Simulation summary

AsPV2O8 [No. 38] by GGA-PBE → mean distance from As to its 4 nearest neighbours 1.731 Å